crystal	system	functional	remark	energy of removal at the most favourable site found, using surface ligands where any are needed [eV]
β-Si3N4(10-10) with 4.5 NH2 and 4.5 NH per nm², after adsorbing 1.5 HCl per nm²	removal of one surface atom as NH3(g), 1.32 nm² cell	HSE06//r2SCAN+rVV10	not checked against measurements; an upper bound	0.68
initially bare InP(110), after adsorbing 10.9 H per nm²	removal of one surface atom as InH(g), 1.47 nm² cell	r2SCAN+rVV10	not checked against measurements; a rebuilt layer, which a real surface needn't reach; an upper bound	3.17